Calculated properties

1. Al-doped Ge (10^20.22 cm⁻³) grown at 900 °C: our DFT code (r2SCAN) (remark: an upper limit) log10 of the compensating charge per cm³ 12
2. GaP, doped with 10^17 cm⁻³ Be, grown at 900 °C with anion share 0.6: our DFT code (r2SCAN) (remark: an upper limit) log10 of the compensating charge per cm³ 12
3. MoS2 containing 10^19 Ta atoms/cm³, grown at 700 °C and anion richness 0.1 (0 = anion-poor, 1 = anion-rich): VASP (PBEsol with hybrid band edges) (remark: an upper limit) log10 of the compensating charge per cm³ 12
4. GaSb, doped with 10^18.83 cm⁻³ Be, grown at 400 °C with anion share 0.7: HSE (33% exact exchange) defect energies in mass action (remark: an upper limit) log10 of the compensating charge per cm³ 12
5. SnS, doped with 10^15 cm⁻³ Ag, grown at 500 °C with anion share 1: VASP (PBEsol) (remark: an upper limit) log10 of the compensating charge per cm³ 12
6. WS2 containing 10^20 Ta atoms/cm³, grown at 900 °C and anion richness 0 (0 = anion-poor, 1 = anion-rich): VASP (PBEsol with hybrid band edges) (remark: an upper limit) log10 of the compensating charge per cm³ 12
7. gallium-doped Si–5% Ge alloy grown at 700 °C with a dopant concentration of 10^16.1 cm⁻³: VASP (PBEsol with hybrid band edges) (remark: an upper limit) log10 of the compensating charge per cm³ 12
8. CuGaS2 with 40% CuAlS2, doped with 10^16 cm⁻³ Zn and 10^20.5 cm⁻³ Ag, grown at 950 °C with anion share 1 and copper share 1: VASP (PBEsol) log10 of the compensating charge per cm³ 17.66, supersaturation -0.260 eV
9. WSe2, doped with 10^19.6 cm⁻³ Nb, grown at 900 °C with anion share 0.3 and 10^−3.5 bar of hydrogen, annealed at 425 °C: VASP (PBEsol) (remark: an upper limit) log10 of the compensating charge per cm³ 12
10. WSe2-based alloy (WS2 fraction: 10%, dopant: Ta, doping level: 10^20.7/cm³, growth temp.: 1100 °C, anion share: 0.8): VASP (PBEsol) (remark: an upper limit) log10 of the compensating charge per cm³ 12
11. ZnSe containing 10^16.89 Na atoms/cm³, grown at 1000 °C and anion richness 0.31 (0 = anion-poor, 1 = anion-rich): VASP (PBEsol with hybrid band edges) log10 of the compensating charge per cm³ 16.57, log10 of the solubility per cm³ 18.36, supersaturation -0.353 eV
12. ZnTe incorporating 3% MgTe and 10^18.3 phosphorus atoms per cm³, grown at 1000 °C with anion share 0.55 under a hydrogen pressure of 10^0 bar and subsequently heat-treated at 450 °C: our DFT code (r2SCAN) (remark: an upper limit) log10 of the compensating charge per cm³ 12
13. GaSb containing 10^18.1 Ge atoms/cm³, grown at 520 °C and anion richness 0 (0 = anion-poor, 1 = anion-rich): our DFT code (r2SCAN) (remark: an upper limit) log10 of the compensating charge per cm³ 12
14. Ga-doped Ge (10^20 cm⁻³) grown at 900 °C: our DFT code (r2SCAN) (remark: an upper limit) log10 of the compensating charge per cm³ 12
15. BAs containing 10^19.43 Be atoms/cm³, grown at 700 °C and anion richness 0.25 (0 = anion-poor, 1 = anion-rich): our DFT code (r2SCAN) (remark: an upper limit) log10 of the compensating charge per cm³ 12
16. Si, doped with 10^16 cm⁻³ B, grown at 1200 °C: our DFT code (r2SCAN) (remark: an upper limit) log10 of the compensating charge per cm³ 12